Calculated properties

LiSnP (R-3m); hybrid DFT (HSE06); calculated energy band gap: 0.68 eV
BaGe<sub>3</sub> (No. 194); DFT-PBEsol; net magnetization: 0.00 μB/atom
YTeSe (Immm); r²SCAN+rVV10, from the optical spectrum; conduction-electron plasma energy: 4.10 eV
SrAu<sub>2</sub>Zn<sub>3</sub> (No. 191); DFT-PBEsol; formation energy: -0.43 eV atom⁻¹